Computed values

formula; case; method; remark; result
bare Ge(100), with buckled dimers (p(2×2)); N atom (bonded to 2 C and Si) of intact adsorbed SiH(NMe2)3, coverage 0.78 per nm²; r²SCAN ΔSCF on r²SCAN+rVV10 geometries; its lab check passed, but had no case like this; binding energy Eb of the nitrogen 1s level with respect to the vacuum level of the surface without adsorbates (calibrated to one measured line) 404.84 eV
surface-hydroxylated (0001) α-Al2O3 (areal density of bridging OH = 15.3 nm⁻²); "N atom (in C10H24N3W; bonded to C and W; accepting an H bond from O; one of 2 alike) of the adsorbed product of the step O-H* + W(NtBu)2(NMe2)2 → O-W(NtBu)2(NMe2)* + HNMe2, surface concentration Γ = 0.73 nm⁻²"; PBEsol ΔSCF on r²SCAN+rVV10 geometries; "its lab check passed, but had no case like this; the product may have lower forms"; binding energy Eb of the nitrogen 1s level with respect to the vacuum level of the surface without adsorbates (calibrated to one measured line) 400.67 eV
AlN (10-10) face with all top aluminum sites singly occupied by NH2 and all top nitrogen sites singly occupied by hydrogen; "surface N atom (bonded to 3 Al, and to Al of the adsorbate; 1.7 Å below the adsorbate-free surface's top heavy atom) beside the adsorbed product of the step N-AlMe2* + N2H4 → N-AlMe(NHNH2)* + CH4 (earlier: AlMe3 monomer binds at N-H and loses Me as CH4), surface concentration Γ = 1.08 nm⁻²"; HSE06 ΔSCF on r²SCAN+rVV10 geometries; "its lab check passed, but had no case like this; the product may have lower forms"; "binding energy Eb of the nitrogen 1s level with respect to the vacuum level of the surface without adsorbates (calibrated to one measured line) 401.01 eV; N 1s binding energy shift relative to the substrate peak 0.07 eV"
surface-fluorinated (-111)-oriented monoclinic HfO2 (fluorine areal density 18.3 nm⁻²); N atom (bonded to 2 C and Si) of intact adsorbed SiH(NMe2)3, surface concentration Γ = 0.76 nm⁻²; PBEsol ΔSCF on r²SCAN+rVV10 geometries; "its lab check passed, but had no case like this; the surface is metastable, as it has a lower form; a bond of the surface opens"; binding energy Eb of the nitrogen 1s level with respect to the vacuum level of the surface without adsorbates (calibrated to one measured line) 406.73 eV